{"formula": "amorphous SiO2 with 4.1 F per nm²", "case": "surface Si atom (bonded to 4 O, and to N of the adsorbate; 3.1 Å below the adsorbate-free surface's top heavy atom) beside intact adsorbed BuNH2, coverage 0.69 per nm²", "xc": "r2SCAN+rVV10", "remark": "one small patch, and a learned potential made the glass; the surface is metastable, as it has a lower form", "shortest bond length Si-O [Å]": 1.67, "longest bond length Si-O [Å]": 1.71, "bond length Si-N (to the adsorbate) [Å]": 1.91}